First-principles data

(2×2)-O/Ru(0001) (0.25 ML, hcp hollow), surface Ru atom (bonded to 9 Ru, and to O of the adsorbate; 1.2 Å below the adsorbate-free surface's top heavy atom) beside intact adsorbed SO2, coverage 0.99 × 10¹⁴ cm⁻² / r2SCAN ΔSCF on r2SCAN+rVV10 geometries / Ru 3d5/2 BE (vs. EF, one-point calibration to experiment): 279.72 eV / Ru 3d5/2 BE shift from the substrate signal: -0.28 eV / initial-state Ru 3d5/2 chemical shift referenced to the substrate signal: -0.22 eV / final-state relaxation term in BE(Ru 3d5/2) − BE(substrate Ru 3d5/2): -0.06 eV